SnSi5C6 (space group R3, #146) | GFN1-xTB (tight binding) | CBM effective mass: 0.62 m_0
SiO2 (silicon dioxide) (space group P2_12_12_1, #19), +1% biaxial strain in the (001) plane | PBEsol | CBM effective mass: 0.55 m_0; vs measured: SiO2 (amorphous): electron mass = 0.5 m_e (film, tunnelling effective mass, thermally grown thin oxide, Fowler-Nordheim tunnelling)